First-principles data

Task: estimate the r2SCAN result for monoclinic Cu2MgSiSe2S2 (space group C2, No. 5) (remark: signs depend on the cell's orientation).
Answer: electrons' part of the Pockels coefficient (r63) -0.33 pm/V, electrons' part of the Pockels coefficient (r32) -0.33 pm/V, electrons' part of the Pockels coefficient (r52) -0.33 pm/V, electrons' part of the Pockels coefficient (r12) 0.29 pm/V, electrons' part of the Pockels coefficient (r43) -0.35 pm/V and electrons' part of the Pockels coefficient (r61) 0.29 pm/V

Task: estimate the r2SCAN result for orthorhombic Mg2InNbN4 (space group Pmn21, No. 31) (remark: signs depend on the cell's orientation).
Answer: electrons' part of the Pockels coefficient (r51) -0.89 pm/V, electrons' part of the Pockels coefficient (r13) -0.87 pm/V, electrons' part of the Pockels coefficient (r23) -0.89 pm/V, electrons' part of the Pockels coefficient (r42) -0.76 pm/V and electrons' part of the Pockels coefficient (r33) 0.58 pm/V